First-principles data

Compound  Case  Functional  Remark  +4/+3 trap level above the valence band edge of amorphous In2O3 [eV]  +3/+2 trap level above the valence band edge of amorphous In2O3 [eV]
V_In–H complex near the a-HfO2/a-In2O3 interface  3.0 angstroms inside the In2O3 (amorphous) from interface 1  TASK  one site in one model; a metastable level in HSE06; the glass itself may hold the carrier; includes a wider rearrangement of the stack; a broken-symmetry spin state; its depth differs with its charge; the same calculation in HSE06 missed its lab check  0.07  0.21